First-principles data

Task: estimate the r2SCAN+rVV10 shifted to the HSE06 gap result for LiPb2GaBr6 [R3].
Answer: RI at 589 nm (polarization ⊥ c) 2.30 and refractive index n_c at 589 nm 2.28

Task: estimate the r2SCAN+rVV10 shifted to the HSE06 gap result for F4InSb [P2_1/c, #14].
Answer: principal refractive index at 589 nm (axis inclined 23° to c) 1.89, refractive index at 589 nm for light polarized at 16° to a 1.99 and refractive index n_b at 589 nm 2.03

Task: estimate the r2SCAN+rVV10 shifted to the HSE06 gap result for Cl6K3Lu [R-3, #148].
Answer: RI at 589 nm (polarization ⊥ c) 1.63 and refractive index n_c at 589 nm 1.62

Task: estimate the r2SCAN+rVV10 shifted to the HSE06 gap result for Bi4SnS7 [P-3m1].
Answer: RI at 589 nm (polarization ⊥ c) 4.75 and refractive index n_c at 589 nm 3.94

Task: estimate the r2SCAN+rVV10 shifted to the HSE06 gap result for Ac2S2Te [P-3m1, #164].
Answer: RI at 589 nm (polarization ⊥ c) 2.56 and refractive index n_c at 589 nm 2.54

Q: What does r2SCAN+rVV10 shifted to the HSE06 gap give for Cl9Cu2Rb3Sr [P-3m1, #164]?
A: The RI at 589 nm (polarization ⊥ c) is 1.46 and the refractive index n_c at 589 nm is 2.62.

Task: estimate the r2SCAN+rVV10 shifted to the HSE06 gap result for Cs3LaTm2Te6 [C2/m].
Answer: refractive index n for 589 nm light polarised normal to (001) 2.59, refractive index n_b at 589 nm 2.78 and refractive index along the a axis at 589 nm 2.78

Task: estimate the r2SCAN+rVV10 shifted to the HSE06 gap result for C11H11NO3S2 [P-1, #2].
Answer: principal refractive index at 589 nm (axis inclined 40° to c) 1.66, refractive index at 589 nm for light polarized at 35° to a 2.05 and n(589 nm) at 55° from the b axis 2.53

Q: What does r2SCAN+U shifted to the HSE06 gap give for Y5Co2O12 [P1]?
A: The refractive index at 589 nm for light polarized at 23° to a is 2.56, the principal refractive index at 589 nm (axis inclined 24° to c) is 2.80 and the index of refraction at 589 nm for light polarized almost perpendicular to the ac-plane is 3.28.

Q: What does r2SCAN+rVV10 shifted to the HSE06 gap give for C16H17N5O2 [Cc, #9]?
A: The principal refractive index at 589 nm (axis inclined 37° to c) is 1.77, the refractive index n_b at 589 nm is 1.79 and the refractive index at 589 nm for light polarized at 43° to a is 2.06.

Task: estimate the r2SCAN shifted to the HSE06 gap result for PbAuAsO4 [P2/c].
Answer: refractive index at 589 nm nearly parallel to a* 2.01, refractive index n_b at 589 nm 2.10 and principal refractive index at 589 nm (axis inclined 3° to c) 2.34

Q: What does r2SCAN+rVV10 shifted to the HSE06 gap give for O3Sn2Sr [Pcca, #54]?
A: The refractive index along the a axis at 589 nm is 2.21, the refractive index n_b at 589 nm is 2.01 and the refractive index n_c at 589 nm is 2.13.